* bixbyite In2O3, point defect Os_In, net charge +2, electron spin 3/2, host In site with 6 bonds to O averaging 2.18 Å, symmetry close to S6: DD-PBE0 on HSE06 geometries net spin on all the In atoms 0.09 electrons, net spin on all the O atoms 0.79 electrons, net spin on all the Os atoms 2.12 electrons